Computed values

[r2SCAN] Pd2Al [Pnma], Pd 3d, reference: palladium, in space group 225: electron binding energy with the Fermi level taken as zero = 336.37 eV, binding energy shift ΔEB = 1.29 eV, initial-state contribution to the binding energy shift = 0.64 eV, BE shift due to core-hole screening = 0.66 eV
[r2SCAN] Zr2Ni7 [C2/m], Zr 3d, reference: zirconium, in space group 194: electron binding energy with the Fermi level taken as zero = 179.03 eV, binding energy shift ΔEB = 0.23 eV, initial-state contribution to the binding energy shift = -0.02 eV, BE shift due to core-hole screening = 0.24 eV
[r2SCAN] D019 MoRh3 [P63/mmc], Rh 3d core level, reference: rhodium, in space group 225: electron binding energy with the Fermi level taken as zero = 307.39 eV, binding energy shift ΔEB = 0.19 eV, initial-state contribution to the binding energy shift = 0.12 eV, BE shift due to core-hole screening = 0.07 eV
[r2SCAN] Mo3Te4 [R-3], Mo 3d, reference: molybdenum, in space group 229: electron binding energy with the Fermi level taken as zero = 227.22 eV, binding energy shift ΔEB = -0.68 eV, initial-state contribution to the binding energy shift = -0.59 eV, BE shift due to core-hole screening = -0.10 eV